{"formula": "Ta2WC2", "sg": "P4/nmm", "xc": "r²SCAN", "total magnetic moment per atom [μ_B/atom]": 0.0}